[PBEsol] RhCd2 (P4/mmm, tetragonal), substitutional palladium impurity at the rhodium site (Pd_Rh), 25% Pd doping, -0.8% biaxial strain in the (001) plane: density of states within about 0.4 eV of the Fermi energy = 0.313 states/eV per atom
[PBE] Hf2Zr2NbN5 (R3m, rhombohedral): density of states within about 0.4 eV of the Fermi energy = 0.341 states/eV per atom
[PBE+D3(BJ)] ZrMoS4 (R3m), Ta substituting for Zr, 1 in 4 (remark: doubtful): density of states within about 0.4 eV of the Fermi energy = 0.287 states/eV per atom
[LDA] GaAlNAs (R3m, rhombohedral), neutral gallium vacancy defect (Vac_Ga), 28-atom host supercell: density of states within about 0.4 eV of the Fermi energy = 0.178 states/eV per atom
[PBE] RuCoNi2Si8 (P2/m), Al substituting for Ni (site 2 of 2), 1 in 4: density of states within about 0.4 eV of the Fermi energy = 0.322 states/eV per atom
[PBEsol] SrCaVTaO6 (Pmmm, orthorhombic): density of states within about 0.4 eV of the Fermi energy = 0.247 states/eV per atom, spin polarization ratio near the Fermi energy = 59.57 %, maximum atom-resolved spin moment = 1.302 μ_B
[PBEsol] Lu2CoGa8 (P4/mmm): density of states within about 0.4 eV of the Fermi energy = 0.353 states/eV per atom
[PBE] vanadium trifluoride (R-3c, rhombohedral), substitutional hafnium impurity at the vanadium site (Hf_V), 12.5% Hf-doped (remark: doubtful): density of states within about 0.4 eV of the Fermi energy = 0.525 states/eV per atom, spin polarization ratio near the Fermi energy = 100 %
[r2SCAN] Ag5CuSn2 (Pm, monoclinic), substitutional gold impurity at the silver site (Au_Ag) (site 1 of 5), 1/20 substitution: density of states within about 0.4 eV of the Fermi energy = 0.255 states/eV per atom
[rev-vdW-DF2] NbMoS2Se2 (P-6m2, hexagonal): density of states within about 0.4 eV of the Fermi energy = 0.489 states/eV per atom
[PBEsol] MnFe2Pt3Ni6 (Pmm2, orthorhombic), substitutional lithium impurity at the nickel site (Li_Ni) (site 1 of 6), 8.33% Li-doped: density of states within about 0.4 eV of the Fermi energy = 0.832 states/eV per atom, spin polarization ratio near the Fermi energy = -25.54 %, total magnetization of the cell = 27.66 μ_B, maximum atom-resolved spin moment = 3.347 μ_B
[r2SCAN] LiMoC2 (R-3m, rhombohedral): density of states within about 0.4 eV of the Fermi energy = 0.346 states/eV per atom
[PBE] CuAl7 (Cmmm, orthorhombic), neutral antisite copper on the aluminum sublattice (Cu_Al) (next to 11 Al and 1 Cu), 32-atom host supercell: density of states within about 0.4 eV of the Fermi energy = 0.375 states/eV per atom
[PBE] HfTa2C3 (I4/mmm, tetragonal), neutral antisite hafnium on the tantalum sublattice (Hf_Ta), 30-atom host supercell: density of states within about 0.4 eV of the Fermi energy = 0.275 states/eV per atom
[PBEsol] SnSi4C3Ge2 (P3m1, trigonal), neutral germanium vacancy defect (Vac_Ge) (3-fold site), 30-atom host supercell: density of states within about 0.4 eV of the Fermi energy = 0.150 states/eV per atom
[PBEsol] Cu3Au-type HfRh3, substitutional scandium impurity at the hafnium site (Sc_Hf), 1/8 substitution: density of states within about 0.4 eV of the Fermi energy = 0.915 states/eV per atom